According to PBEsol ΔSCF on r²SCAN+rVV10 geometries, an S atom (bonded to 3 Cu of the surface) of adsorbed atomic S on bare Cu(111) (coverage 1.14 per nm²) has a binding energy of the S 2p3/2 photoemission line (zero at the Fermi level, calibrated using one measured line) of 160.90 eV.